Calculated properties

DFT (PBE) gives a neutral sulfur-on-platinum antisite defect (next to 3 S, 1 Se and 2 Te) in Pt$_3$TeS$_3$Se$_2$ in No. 8 (calculated in a cell of 27 atoms) (remark: doubtful: the average over energy may be far from the value at the Fermi level itself, and can even change the other way) a mean density of states in a window of roughly ±0.4 eV centred on E$_F$ of 0.247 states/eV per atom.
r2SCAN meta-GGA predicts that a neutral Nb-on-Ru antisite (next to 1 Nb, 3 Ta and 4 Ti) in Ti2TaNbRu4 in R-3m (32-atom cell) has a mean density of states in a window of roughly ±0.4 eV centred on E$_F$ of 0.691 states/eV per atom.
DFT (PBE) gives a neutral platinum vacancy in PtAs$_2$ in No. 164 (calculated in a cell of 27 atoms) a mean density of states in a window of roughly ±0.4 eV centred on E$_F$ of 0.381 states/eV per atom.
revPBE gives magnesium incorporated on the gold sublattice (next to 2 Ag, 6 Au and 4 Pd) in PdAu$_2$Ag in No. 10 (Mg doping level: 25%) a mean density of states in a window of roughly ±0.4 eV centred on E$_F$ of 0.262 states/eV per atom.